Computed values

With rev-vdW-DF2, we obtain for the band of the C-O stretch of O bonded to C and Hf (mixed with the Hf-O stretch of O bonded to C and Hf; one mode per cell) at the reacting site after the step O-HfCl3* + tBuOH → O-HfCl2(OtBu)* + HCl (earlier: HfCl4 binds at O-H and loses Cl as HCl) on α-cristobalite SiO2(101) with 4.9 single silanols per nm² (1.6 nm² cell) (remark: such values missed their lab check in r2SCAN+rVV10; the product may have lower forms) a harmonic wavenumber of 914 cm-1.